{"compound": "KNbO3", "space_group": "Amm2", "system": "+2% uniaxial strain along [100]", "method": "PBE", "lowest optical phonon at the zone centre (negative if imaginary) [cm⁻¹]": -216.6, "mean electronic relative permittivity": 5.356, "observed": "unstrained KNbO3 (Amm2): electronic permittivity 4.5 (single crystal, at 1060 nm, square of refractive index at 1.06 um)"}
{"compound": "Co1 Cu1 Ga6", "space_group": "No. 187", "method": "PET-OMat-S (machine-learned potential)", "lowest optical phonon at the zone centre (negative if imaginary) [cm⁻¹]": -32.43}
{"compound": "Ga2 Ge1 Te4", "space_group": "No. 166", "method": "LDA", "lowest optical phonon at the zone centre (negative if imaginary) [cm⁻¹]": 12.12}
{"compound": "tantalum disulfide", "system": "two-dimensional crystal, -2.4% biaxial strain in its plane", "method": "PBE", "lowest optical phonon at the zone centre (negative if imaginary) [cm⁻¹]": 228.6}
{"compound": "WC-type niobium nitride", "system": "-1% uniaxial strain along [0001]", "method": "r2SCAN", "lowest optical phonon at the zone centre (negative if imaginary) [cm⁻¹]": 527.2}
{"compound": "Co1 O6 Pr2 Ti1", "space_group": "No. 225", "method": "PET-OMat-S (machine-learned potential)", "lowest optical phonon at the zone centre (negative if imaginary) [cm⁻¹]": -249.5}
{"compound": "calcium bromide chloride", "space_group": "No. 10", "system": "+2.4% biaxial strain in the (001) plane", "method": "PBEsol", "lowest optical phonon at the zone centre (negative if imaginary) [cm⁻¹]": 28.01, "mean electronic relative permittivity": 3.069, "long-wavelength refractive index (mean over directions)": 1.752}
{"compound": "TiTaC", "space_group": "R3m", "method": "MACE-MPA-0 (machine-learned potential)", "lowest optical phonon at the zone centre (negative if imaginary) [cm⁻¹]": 164.7}
{"compound": "Cl1 P1 Zr1", "space_group": "No. 156", "system": "-2.4% biaxial strain in the (0001) plane", "method": "PBE+D3(BJ)", "lowest optical phonon at the zone centre (negative if imaginary) [cm⁻¹]": 137.6}
{"compound": "TiTaC2", "space_group": "Pmmn", "system": "+2.4% uniaxial strain along [100]", "method": "PBEsol", "lowest optical phonon at the zone centre (negative if imaginary) [cm⁻¹]": 127.4}
{"compound": "Cd5 Mg1 S3 Se3", "space_group": "No. 156", "method": "SevenNet-0 (machine-learned potential)", "lowest optical phonon at the zone centre (negative if imaginary) [cm⁻¹]": 23.33}
{"compound": "InGaSeTe", "space_group": "R3m", "method": "LDA", "lowest optical phonon at the zone centre (negative if imaginary) [cm⁻¹]": 41.72}
{"compound": "CaPbHf2O6", "space_group": "Amm2", "method": "SevenNet-0 (machine-learned potential)", "lowest optical phonon at the zone centre (negative if imaginary) [cm⁻¹]": 44.49}
{"compound": "InAlP2", "space_group": "P-4m2", "system": "+0.8% biaxial strain in the (001) plane", "method": "LDA", "lowest optical phonon at the zone centre (negative if imaginary) [cm⁻¹]": 99.90}
{"compound": "As1 Ge1 Se1", "system": "two-dimensional crystal", "method": "PBE", "lowest optical phonon at the zone centre (negative if imaginary) [cm⁻¹]": 27.55}
{"compound": "ordered Hf₀.₅Ti₀.₅N", "space_group": "No. 123", "method": "SevenNet-0 (machine-learned potential)", "lowest optical phonon at the zone centre (negative if imaginary) [cm⁻¹]": 113.0}
{"compound": "dhcp aluminum", "system": "at 6 GPa", "method": "MEAM (force field)", "lowest optical phonon at the zone centre (negative if imaginary) [cm⁻¹]": 102.4}
{"compound": "ordered Ga₀.₅Al₀.₅As₀.₂₅Sb₀.₇₅", "space_group": "No. 160", "system": "-1.5% uniaxial strain along [0001]", "method": "r2SCAN", "lowest optical phonon at the zone centre (negative if imaginary) [cm⁻¹]": 39.71}
{"compound": "LiCu2H6", "space_group": "P321", "method": "PET-OMat-S (machine-learned potential)", "lowest optical phonon at the zone centre (negative if imaginary) [cm⁻¹]": 95.29}
{"compound": "Mn1 Ru3", "space_group": "No. 123", "method": "PET-OMat-S (machine-learned potential)", "lowest optical phonon at the zone centre (negative if imaginary) [cm⁻¹]": 118.2}
{"compound": "ordered CdS₀.₅Se₀.₅", "system": "two-dimensional crystal", "method": "PET-OMat-S (machine-learned potential)", "lowest optical phonon at the zone centre (negative if imaginary) [cm⁻¹]": 51.73}
{"compound": "ordered In₀.₅Ga₀.₅P₀.₅Sb₀.₅", "space_group": "No. 25", "method": "PBE", "lowest optical phonon at the zone centre (negative if imaginary) [cm⁻¹]": 37.76}
{"compound": "Al2 As1 B2 N2 P1", "space_group": "No. 187", "system": "+3.6% shear strain between [11-20] and [0001]", "method": "MACE-MPA-0+D3(BJ) (machine-learned potential)", "remark": "doubtful: it relaxed to a cell whose proportions differ from the given one's by over 8%", "lowest optical phonon at the zone centre (negative if imaginary) [cm⁻¹]": -108.0}
{"compound": "Si2CO6", "space_group": "C222", "method": "PBEsol", "lowest optical phonon at the zone centre (negative if imaginary) [cm⁻¹]": -145.5, "mean electronic relative permittivity": 2.588, "long-wavelength refractive index (mean over directions)": 1.609}